Calculated properties

F$_{\mathrm{S}}$ in molybdenite (MoS$_{2}$) in P6$_{3}$/mmc, No. 194 was studied in DD-RSH-CAM (remark: this method missed its lab check on levels), where its zero-phonon line for electron capture in charge state +1 equals 0.98 eV, its lattice reorganization energy λ (e⁻ capture, initial q = +1) equals 0.35 eV, its average phonon energy for electron capture in charge state +1 equals 22 meV, its lower bound on the Huang–Rhys factor S for electron capture in charge state +1 equals 16.1, its classical nonradiative multiphonon (NMP) barrier for electron capture in charge state +1 equals 0.27 eV and its peak photon energy emitted if electron capture by the +1 charge state is radiative equals 0.62 eV. Within ωB97M-V/SMD//B3LYP-D4 with 12 explicit outer waters, the aqueous equilibrium [Bi(H2O)8]³⁺ + C2H7NO ⇌ [Bi(C2H8NO)(OH)(H2O)5]³⁺ + 2 H2O (ligand, in any protonation state: ethanolamine) (remark: this method missed its lab check; the method's mean absolute error on like measurements is 1.8 log units) is found to have a log10 of the association constant at 25 °C of 5.1 and a Δ$_{r}$G⦵(25 °C) of -29.2 kJ/mol. The reaction In* + 3 HCl(g) + PEt3(g) → In vacancy holding 3 H + InCl3(PEt3)(g) at a top In atom (originally bonded to 5 O) on bare bixbyite In2O3(111) (1.78 nm² cell) was studied in RPBE//r2SCAN+rVV10 (remark: not checked against measurements; the last uptake includes an O atom's return to its site), where its overall ΔE per removed atom equals -2.68 eV. MoCl5 adsorbed on a full inhibitor layer of ethanol (bound by EtOH + OH* → C2H5O* + H2O; 3.4 per nm²) on a-MoO$_{3}$ with 4.1 OH/nm² (Mo native oxide model) (simulation cell cross-section 1.46 nm²) was studied in r2SCAN+rVV10 (remark: one patch of a glass that a learned potential made), where its minimum Cl(molecule)–Mo(surface) distance equals 2.53 Å, its minimum Mo(molecule)–O(surface) distance equals 1.82 Å, its Mo height of the precursor above the pristine layer's top heavy atom equals 0.7 Å and its Bader charge of the adsorbate equals -0.29 e. Within LDA on r2SCAN+rVV10 geometries, the 180° domain wall on (21-30) in wurtzite Al0.917Sc0.083N (an IDB* with a kink every 2½ cells, whose step moves those kinks, one random arrangement of 216 sites) (remark: not checked against measurements) is found to have a domain-wall energy of 259 mJ/m². the gas-phase dissociative ionization e⁻ + GeCl3(dmae) → GeCl2(dmae) + Cl⁺ + 2 e⁻ (dmae: 2-dimethylaminoethoxo) was studied in ωB97M-V//ωB97X-D3(BJ) (remark: not checked against measurements), where its thermodynamic threshold energy at 0 K equals 16.56 eV. Within HSE06+rVV10 on r2SCAN+rVV10 geometries, single Ni atom on S-deficient freestanding monolayer 1H-WS$_{2}$, one S atom removed from the top surface (remark: the same calculation in r2SCAN+rVV10 missed its lab check) is found to have an adsorption energy at the most stable site, relative to the isolated atom (positive = bound) of 3.53 eV, an energy at the top of the pass-through barrier, relative to the atom far from the sheet of 1.52 eV, an energy at the most stable site relative to an adatom on the pristine sheet of -1.44 eV and a ΔE$_{TS}$ for passing through the sheet (ref. adatom on pristine sheet) of 3.60 eV. Within r2SCAN molecular dynamics, one impact of a neutral 25 eV Ar atom on fluorinated monoclinic HfO2(-111), with 18.3 F per nm² (incident along the normal, aimed at a point 0.1 Å from the middle of the widest gap between the top atoms, on a line that passes 1.73 Å from F 1.0 Å above the top and 1.85 Å from F 0.3 Å above the top, slab at 0 K) (remark: one trajectory, not a mean) is found to have a highest single-atom fluorine recoil energy in the target of 2.70 eV. Cr$_{\mathrm{Al}}$ in sapphire (Al$_{2}$O$_{3}$) (spin magnetic moments of 2 and 3 μB in charge states +1 and 0, respectively) was studied in HSE06, where its trap level E$_{t}$ − E$_{v}$ (0/+) equals 1.49 eV and its donor ionization energy (0/+) equals 6.62 eV. Within detailed balance with unit sticking on optB88-vdW//rev-vdW-DF2, adsorbed Zn(C$_{2}$H$_{5}$)F on Mo(110) (remark: the same calculation in rev-vdW-DF2 missed its lab check on binding energies; some starts fell apart, so it may be short-lived) is found to have a log10 of the desorption rate constant in s⁻¹ at 200 °C of -2.2, a log10 of the desorption rate constant in s⁻¹ at 300 °C of 1.1 and a log10 of the desorption rate constant in s⁻¹ at 400 °C of 3.5. the EI fragmentation Rh(CO)(PH$_{3}$) + e⁻ → [PH$_{3}$]⁺ + Rh(CO) + 2e⁻ (gas phase) was studied in PBE0-D3(BJ)//ωB97X-D3(BJ) (remark: not checked against measurements), where its thermodynamic threshold energy at 0 K equals 11.18 eV. Within r2SCAN+rVV10, one HF molecule in phosphorus-doped oxide (PSG) with 1 P per 8 Si (Si$_{32}$P$_{4}$O$_{74}$ cell) (transition state with closest guest–host pair H···O at 1.96 Å, in one cell's bottleneck centred 2.12 Å from the nearest atom of the glass without the guest) (remark: the glass is a bond-switching model; a lower path may be missing) is found to have a highest harmonic eigenfrequency of the guest with the glass immobilised of 3790 cm^-1, a rigid-host harmonic frequency ω of guest mode 2 (in descending order of frequency) of 690 cm^-1, a 3rd highest harmonic eigenfrequency of the guest with the glass immobilised of 260 cm^-1, a 4th highest harmonic vibrational wavenumber of the guest in the rigid glass of 200 cm^-1 and a 5th highest harmonic vibrational wavenumber of the guest in the rigid glass of 140 cm^-1. Within r2SCAN+rVV10 on r2SCAN geometries, an extra Sn atom in amorphous Al2O3 (charge +4, Fermi level at mid-gap, mean over cells' lowest sites) (remark: not checked against measurements; a learned potential made the glass) is found to have a formation energy with μ_Sn = E(bulk Sn) of 3.97 eV and a solution energy relative to a free Sn atom of 0.59 eV. HfI4 adsorbed on a full inhibitor layer of acetylacetone (enol) (bound by Hacac → C5H7O2* + ½ H2; 2.7 per nm²), less one molecule per cell, on bare W(110) (1.48 nm² cell, gas at 10 Pa) was studied in transition-state theory on rev-vdW-DF2//r2SCAN+rVV10 (remark: not checked against measurements; with estimated vibrations), where its log10 of the equilibrium site occupancy (fraction of sites) by the intact molecule at 250 °C, neglecting reactions equals 0.0. Within DD-RSH-CAM, Mg$_{\mathrm{B}}$ in Al$_{7}$BN$_{8}$ in Cm, No. 8 (ordered phase of the alloy) (remark: this method missed its lab check on levels) is found to have a zero-phonon line for electron capture in charge state 0 of 4.95 eV, a lattice reorganization energy λ (e⁻ capture, initial q = 0) of 0.93 eV, an average phonon energy for electron capture in charge state 0 of 76 meV, a lower bound on the Huang–Rhys factor S for electron capture in charge state 0 of 12.3, a classical nonradiative multiphonon (NMP) barrier for electron capture in charge state 0 of 4.35 eV and a peak photon energy emitted if electron capture by the 0 charge state is radiative of 4.02 eV. Within PBEsol + Kubo-Greenwood, chemical (antisite) disorder in NbSi$_{2}$ in P6$_{2}$22, No. 180 (S$_{LRO}$ = 0.50, versus 1 for the ordered crystal and 0 for random site occupancy, static ions, orientational average) (remark: not checked against measurements; the lattice partly rebuilt itself on relaxing; not fully relaxed) is found to have a residual electrical resistivity of 199 μΩ-cm. polar orthorhombic (Pca21) ZrO2 with Si on 6.25% of the cation sites and uncompensated vacancies on 1.56% of the O sites (stress-free, one quasi-random Zr30Si2O63 cell, single domain, axis 1 the long one and 3 along the polarization as counted from fluorite) was studied in HSE06 (remark: not checked against measurements), where its stiffness coefficient C44 equals 81 GPa, its stiffness coefficient C55 equals 42 GPa and its stiffness coefficient C66 equals 89 GPa. Within PBEsol (partly with r2SCAN force constants) + T-matrix and Boltzmann transport, As$_{\mathrm{Zn}}$ in wurtzite ZnO ([defect] = 1×10²⁰ cm⁻³, q = +3, ignoring scattering from mobile carriers) (remark: the same calculation in r2SCAN missed its lab check on dopants that give free carriers; the defect's scattering is probably a little low) is found to have an in-plane (⊥ c) lattice thermal conductivity at 300 K of 25.2 W/m·K and a lattice contribution to the thermal conductivity in the c direction at 300 K of 26.8 W/m·K. the reaction C2H6* → C2H5* + H* on Si-terminated hexagonal MoSi2(10-11) was studied in harmonic transition-state theory on RPBE//rev-vdW-DF2, where its log10 of the reverse rate coefficient in s⁻¹ per surface site at 300 °C, for unit coverages of the reacting species equals -2.7 and its log10 of the reactive sticking coefficient at 300 °C equals -18.6. Cu/Ta(110) (single adatom, 1.5% biaxial compression) was studied in transition-state theory on RPBE with r2SCAN+rVV10's prefactor (remark: not checked against measurements), where its k$_{hop}$ per path along the easiest direction (T = 25 °C) equals 2.9e+07 s⁻¹, its k$_{hop}$ per path along the easiest direction (T = 100 °C) equals 2.5e+08 s⁻¹, its k$_{hop}$ per path along the easiest direction (T = 250 °C) equals 2.8e+09 s⁻¹ and its k$_{hop}$ per path along the easiest direction (T = 400 °C) equals 1.1e+10 s⁻¹. Mg single atom on freestanding graphene with a one-hexagon pore whose 6 edge atoms are singly passivated by F was studied in HSE06+rVV10 on r2SCAN+rVV10 geometries (remark: not checked against measurements; a lower state that displaces an atom of the sheet isn't counted), where its through-sheet diffusion barrier from the deepest site equals 1.16 eV. The etch step (*O)3SiF + CH3F(g) → (*O)2SiF2 + *OCH3 (CH3F breaking the Si-O back bond) on amorphous SiO$_{2}$ surface bearing 4.1 OH per square nanometer (1.45 nm² slab cell, reaction at the Si with starting bonds of 1.58 Å to F and 1.60, 1.61 and 1.63 Å to O, of which the 1.63 Å one is cleaved) was studied in RPBE//r2SCAN+rVV10 (remark: r2SCAN+rVV10 missed its lab check on barriers; one patch of a glass that a learned potential made; one site of one small amorphous model; the reference surface relaxed to a lower form; the surface is metastable, as it has a lower form), where its activation energy from the adsorbed state equals 2.64 eV, its transition-state energy relative to the separated reactants equals 2.78 eV, its reverse barrier height equals 3.89 eV and its overall barrier height (largest energy of any state relative to any preceding state) equals 2.78 eV. Zn substitutional at the Sn site of freestanding single-layer 1T-SnSe$_{2}$ was studied in HSE06 (remark: a charge is only barely stable; such values missed their lab check), where its trap level E$_{t}$ − E$_{v}$ (2-/0) equals 1.50 eV, its trap depth E$_{c}$ − E$_{t}$ (2-/0) equals 0.03 eV and its position of the 0/-2 defect transition level relative to E$_{vac}$ equals -5.08 eV. A C atom (in C2H5; bonded to 3 H and C) of reacted C2H4 (turned into C2H5 (with H from the slab, on Si)) on Si(110) surface with each outermost Si atom capped by one H atom (surface coverage 0.80 nm⁻²) was studied in r2SCAN ΔSCF on r2SCAN+rVV10 geometries (remark: not checked against measurements; other products may be lower), where its C 1s CLS vs. the C site with 2 H and one C as bonded neighbors in gas-phase C$_{2}$H$_{4}$ equals -1.40 eV, its initial-state C 1s CLS vs. C with 2 H and one C as nearest neighbors in C$_{2}$H$_{4}$ vapor equals 0.12 eV and its C 1s final-state shift vs. C with 2 H and one C as nearest neighbors in C$_{2}$H$_{4}$ vapor equals -1.52 eV. Within r²SCAN, interstitial Mg atom at a perfect basal ⟨a⟩ screw dislocation in GaN in P6$_{3}$mc, No. 186 (Burgers vector 1/3⟨11-20⟩, line along ⟨11-20⟩, core structure: shuffle set, in the middle of a six-membered ring, one defect per 12.7 Å of line) is found to have a d$_{NN}$(Mg) at the dislocation core, q = 0 of 1.95 Å, a Loewdin partial charge of the magnesium atom at the dislocation core, for overall defect charge 0 of 1.69 e, a distance from the dislocation core center to the most stable site, q = 0 of 2.0 Å and a percentage excess in Voronoi volume, in the pristine core, at its preferred site in charge state 0 of 0.8 %. Within PBEsol + transition-state theory with r2SCAN vibrations, CuAl$_{2}$ in I4/mcm, No. 140 (0.2 at.% Cu-rich) (remark: the same calculation in r2SCAN missed its lab check on diffusion in compounds; a lower path may exist) is found to have an E$_{a}$(D$_{f}$.u., ⊥ c, 300 °C) for net transport of whole formula units, non-tracer of 1.98 eV, a lg(D$_{⊥c}$/(cm²/s)) for net, non-tracer transport of complete formula units, T = 100 °C of -27.7, a lg(D$_{⊥c}$/(cm²/s)) for net, non-tracer transport of complete formula units, T = 300 °C of -18.5 and a lg(D$_{⊥c}$/(cm²/s)) for net, non-tracer transport of complete formula units, T = 400 °C of -15.9. Within r2SCAN+rVV10, a surface Ru atom (bonded to O and 9 Ru, and to Ru of the adsorbate; 1.1 Å below the adsorbate-free surface's top heavy atom; one of 3 alike) beside the adsorbed product of the step Ru(EtCp)2 → Ru(EtCp)* + EtCp* on Ru(0001) slab with an ordered (2×2) overlayer of O adatoms in threefold hcp positions (¼ monolayer) (surface coverage 0.99 nm⁻²) (remark: the product may have lower forms) is found to have a bond distance R(Ru–O) of 1.97 Å, a shortest Ru–Ru bond length of 2.53 Å, a max. Ru-Ru bond distance of 2.90 Å and a distance from Ru to the bonded Ru atom of the adsorbate of 2.98 Å. Within r2SCAN+rVV10 on rescaled rev-vdW-DF2 geometries, one Pt atom filling a single Co vacancy 4.3 Å beneath the Co/Si-terminated (100) facet of CoSi (remark: the same calculation in rev-vdW-DF2 missed its lab check on pure metals; the slab may have a lower magnetic state; the clean slab may be magnetic) is found to have a formation energy of substitutional Pt on the Co site, referenced to solid Pt and ferromagnetic solid Co of 0.53 eV. The F$_{\mathrm{i}}$-F$_{\mathrm{O}}$ complex in InGaZnO$_{4}$ in P2/m, No. 10 (Ga and Zn ordered in rows, charge +2, spin 1, on the O site with 2 Ga and 2 Zn at a mean 1.99 Å, about C1 symmetry, nucleus: F with 1 Ga at 1.84 Å, part of the defect, 5.86 Å from the atom with the most spin) was studied in r2SCAN on HSE06 geometries (remark: the defect's images may have set the spin's place), where its Voronoi atomic spin population ρ equals 0.001 electrons. one HCl molecule on free-standing monolayer h-BN with a ten-atom hole (two fused rings) whose 8 rim atoms each carry one H (the relaxed defect's two sides differ, and one is called the upper) was studied in RPBE-D3(0) on r2SCAN+rVV10 geometries (remark: r2SCAN+rVV10 missed its lab check on the few such cases measured; partly strain, at r2SCAN+rVV10's lattice constant; only a gas that has settled in a well meets a barrier), where its permeation transition-state energy relative to the gas phase equals -0.068 eV. The reaction Mo(C6H6)2 → Mo(C6H6)* + C6H6 on hydroxylated ($\bar{1}$11) surface of monoclinic ZrO$_{2}$, with 4.5 bridging OH groups per nm² (simulation cell cross-section 1.33 nm²) was studied in r2SCAN+rVV10 (remark: not checked against measurements; a structure isn't fully relaxed), where its net reaction energy with reactants and products at infinite separation equals -0.15 eV. Within ωB97M-V//ωB97X-D3(BJ), the gas-phase dissociation CF3COMe⁺ → CF3CO⁺ + CH3 (parent molecule: 1,1,1-trifluoroacetone) (remark: not checked against measurements) is found to have a D(0 K) of 1.94 eV.